compound  space group  system  functional  result
triclinic MnVP2O8F2  P-1  neutral oxygen vacancy defect (Va_O) (site 1 of 4), 28-atom supercell, elemental reference states  hybrid DFT (HSE06)  ΔE_f 0.9 eV
monoclinic iron arsenide (FeAs4)  C2/m  (001) surface, 13.9 Å thick layer  PBEsol+DMFT  maximum dynamically screened moment of a d shell in the paramagnetic state 0.214 μ_B; max. d-shell μ_inst 1.647 μ_B; mass enhancement factor 1.200
orthorhombic aluminum vanadium oxide (AlVO4)  Cmcm  (110) surface, 9.1 Å thick layer  DFT (PBEsol)  electron affinity (EA) 6.6 eV
orthorhombic Y-Pd-Au-Al compound Y2PdAuAl4(010)  Amm2  10.9 Å thick layer  DFT (PBEsol)  specific surface energy 1.6 J/m²